Simulation summary

According to r2SCAN+rVV10, AlRb6Sb3 (space group P2_1/m) has an elastic shear modulus of 8 GPa and a modulus of elasticity of 21 GPa. According to DFT (PBEsol), Nb6TaSb (space group Pm-3) has a compression modulus of 187 GPa. According to r2SCAN+rVV10, In2C3N6 (space group R-3c) has an average volume per atom of 13.9 Å³/atom. According to r2SCAN+rVV10, the (100) surface of SrAl2Te4 (space group P4/nbm) has a surface energy per unit area of 0.32 J m-2. According to r2SCAN meta-GGA, Mn2NiO4 (space group Imma) has a ρ_calc of 5.30 g/cm^3, a ΔE vs. competing phases of 14 meV atom⁻¹ and an atomization energy per atom of 5.04 eV per atom. At the r2SCAN meta-GGA level, the (21-30) surface of 10H-ZnS (space group P63mc) shows a surface energy per unit area of 0.63 J m-2. According to r2SCAN meta-GGA, Al2Ba4NaB8O18Cl3 (space group P4_2nm) has an ε∞ (r2SCAN) of 2.76. At the r2SCAN meta-GGA level, Zr4CN3 (space group Cmmm) shows an elastic shear modulus of 169 GPa and a modulus of elasticity of 416 GPa.